We ran r²SCAN+rVV10 on Cs2K2BeAs2 (R-3m) and found that its electron density of states mass is 0.35 m_e, its effective density of conduction states at 300 K is 5.2e+18 per cm³, its distance to the next conduction band is 1.19 eV, its hole mass is 2.8 m_e, its hole density of states mass is 5.6 m_e and its effective density of valence states at 300 K is 3.4e+20 per cm³.
We ran DFT (r2SCAN) on GaCa$_{2}$SbO$_{6}$ (P2$_{1}$/c, No. 14) and found that its electron density of states mass is 0.46 m_e, its effective density of conduction states at 300 K is 7.9e+18 per cm³, its distance to the next conduction band is 2.30 eV, its hole mass is 2.9 m_e, its hole density of states mass is 4.6 m_e and its effective density of valence states at 300 K is 2.5e+20 per cm³.
We ran DFT (r2SCAN) on La$_{5}$O$_{2}$NS$_{4}$ (C2/m, No. 12) and found that its electron density of states mass is 1.5 m_e, its effective density of conduction states at 300 K is 4.8e+19 per cm³, its distance to the next conduction band is 0.13 eV, its hole mass is 2.4 m_e, its hole density of states mass is 4.5 m_e and its effective density of valence states at 300 K is 2.4e+20 per cm³.
We ran r²SCAN+rVV10 on SnInTlCl$_{6}$ (P312, No. 149) and found that its electron density of states mass is 1.5 m_e, its effective density of conduction states at 300 K is 4.5e+19 per cm³, its distance to the next conduction band is 1.16 eV, its hole mass is 4.7 m_e, its hole density of states mass is 4.1 m_e and its effective density of valence states at 300 K is 2.1e+20 per cm³.
We ran r²SCAN+U on V$_{4}$HgCl$_{8}$ (C2/m, No. 12) and found that its electron density of states mass is 7.3 m_e, its effective density of conduction states at 300 K is 5e+20 per cm³, its distance to the next conduction band of its spin is 0.01 eV, its hole mass is 1.3 m_e, its hole density of states mass is 5.0 m_e and its effective density of valence states at 300 K is 2.8e+20 per cm³.
When LaYO2Br2 (P4mm) is calculated with r²SCAN+rVV10, the electron density of states mass is 1.2 m_e, the effective density of conduction states at 300 K is 3.3e+19 per cm³, the distance to the next conduction band is 0.38 eV, the hole mass is 1.9 m_e, the hole density of states mass is 4.8 m_e and the effective density of valence states at 300 K is 2.7e+20 per cm³.
We ran DFT (r2SCAN) on UCdNa$_{4}$O$_{6}$ (C2/m, No. 12) and found that its electron density of states mass is 36 m_e, its effective density of conduction states at 300 K is 5.4e+21 per cm³, its distance to the next conduction band is 0.67 eV, its hole mass is 4.1 m_e, its hole density of states mass is 7.2 m_e and its effective density of valence states at 300 K is 4.8e+20 per cm³.
We ran r²SCAN+rVV10 on Al$_{5}$AgTe$_{8}$ (P$\bar{4}$2m, No. 111) and found that its electron density of states mass is 0.92 m_e, its effective density of conduction states at 300 K is 2.2e+19 per cm³, its distance to the next conduction band is 0.00 eV, its hole mass is 0.77 m_e, its hole density of states mass is 2.8 m_e and its effective density of valence states at 300 K is 1.2e+20 per cm³.
When Ca2PbTeO6 (R3) is calculated with DFT (r2SCAN), the electron density of states mass is 1.3 m_e, the effective density of conduction states at 300 K is 3.7e+19 per cm³, the distance to the next conduction band is 1.38 eV, the hole mass is 3.5 m_e, the hole density of states mass is 10 m_e and the effective density of valence states at 300 K is 8.4e+20 per cm³.
We ran r²SCAN+rVV10 on Fr$_{2}$O$_{2}$ (Immm, No. 71) and found that its electron density of states mass is 0.87 m_e, its effective density of conduction states at 300 K is 2e+19 per cm³, its distance to the next conduction band is 0.83 eV, its hole mass is 1.6 m_e, its hole density of states mass is 1.6 m_e and its effective density of valence states at 300 K is 5.2e+19 per cm³.
We ran r²SCAN+rVV10 on C2H2K2N8O5 (Pnna) and found that its electron density of states mass is 7.2 m_e, its effective density of conduction states at 300 K is 4.8e+20 per cm³, its distance to the next conduction band is 0.00 eV, its hole mass is 26 m_e, its hole density of states mass is 9.7 m_e and its effective density of valence states at 300 K is 7.6e+20 per cm³.
We ran r²SCAN+rVV10 on BaEuI4 (C2/c) and found that its electron density of states mass is 1.9 m_e, its effective density of conduction states at 300 K is 6.7e+19 per cm³, its distance to the next conduction band of its spin is 0.06 eV, its distance to the conduction bottom of the other spin is 0.36 eV, its hole density of states mass is 27 m_e and its effective density of valence states at 300 K is 3.5e+21 per cm³.